Simulation summary

At the r2SCAN+rVV10 level, Sn on Sb's site in Al4Sb3As [P-43m] (an ordered alloy) (remark: this charge state isn't settled) shows a Bader charge of the Sn atom (defect charge +1) of -1.35 e.